DFT results

r2SCAN+rVV10 run on tetragonal Mn3InGaAs4 [P-42m] finished: mean atomic volume = 22.9 Å³/atom
r2SCAN run on orthorhombic Mn3FeIr2 [Imma] finished: mean atomic volume = 13.4 Å³/atom